First-principles data

compound; case; theory; remark; result
Al_Si near the Si₃N₄/Al₀.₂₅Ga₀.₇₅N polar-face interfaces; 2.6 Å on the a-Si₃N₄ side of interface 1, Al₀.₂₅Ga₀.₇₅N(0001) metal face, site bonded to 4 N atoms; HSE06; "one site in one model; a metastable level; the glass itself may hold the carrier; the defect moves or rebonds away from this site; this method missed its lab check"; "(0/-1) charge transition level above the VBM of Al₀.₂₅Ga₀.₇₅N 0.95 eV; conduction band minimum of Al₀.₂₅Ga₀.₇₅N minus the (0/-1) charge transition level 2.77 eV; 0/-1 trap level above the valence band edge of amorphous Si₃N₄ 0.32 eV; separation between the amorphous Si₃N₄ conduction-band edge and the 0/-1 trap level, EC − Et 4.12 eV"
an N dangling bond (backed by three Ga) with S in place of the N near the interface of SiO2 on the polar faces of Al0.25Ga0.75N; 1.1 Å into the Al0.25Ga0.75N from interface 2, the N face, (000-1), of Al0.25Ga0.75N against SiO2; r2SCAN; "one site in one model; a metastable level in HSE06; the carrier is trapped on other atoms nearby; the same calculation in HSE06 missed its lab check"; (+1/0) charge transition level above the VBM of Al₀.₂₅Ga₀.₇₅N 0.14 eV